First-principles data

At the r2SCAN meta-GGA level, the (100) facet of PbSrNb2O6 (lead strontium niobium oxide) (space group I-42m) (8.6 Å thin film) (remark: doubtful: it includes the strain energy of another functional's geometry) shows a surface energy of 1.18 J/m². According to DFT (PBE), the TiBeCTe (11-20) surface (space group R3m) (10.0 Å thin film) (remark: doubtful: it includes the strain energy of another functional's geometry) has a surface energy of -1.53 J/m².